First-principles data

[DFT-r2SCAN] tetragonal Al₄Ge₃ in P4̄m2: formation enthalpy = 0.02 eV/atom
[DFT-HSE06] orthorhombic ReBaO₃ in Pnnm: formation enthalpy = -2.17 eV/atom
[r²SCAN+rVV10] monoclinic Sc₃Si₄Bi₃ in P2/m: formation enthalpy = -0.47 eV/atom
[DFT-PBEsol] tetragonal Nd₂K₂Sb₂O in I4/mmm: formation enthalpy = -1.36 eV/atom
[r²SCAN+rVV10] MgPd9P12 in P21/c, no spin: formation enthalpy = -0.47 eV/atom
[DFT-r2SCAN] trigonal InZnGeN₃ in P3m1: formation enthalpy = 0.00 eV/atom
[DFT-r2SCAN] TiRu2O6 in C2/m: formation enthalpy = -1.80 eV/atom
[r²SCAN+U] hexagonal CoZnSr₂O₄ in P6₃/mmc: formation enthalpy = -2.04 eV/atom